Simulation summary

[PBE0-D3(BJ)//ωB97X-D3(BJ)] F-loss channel forming AsHF⁻ in DEA to gaseous AsHF2 (remark: not checked against measurements): thermochemical threshold at 0 K = 3.34 eV
[PBE0-D3(BJ)//ωB97X-D3(BJ)] ionizing collision of an electron with a free CH2FBr molecule producing CH2Br + F⁺ + 2e: thermochemical threshold at 0 K = 22.00 eV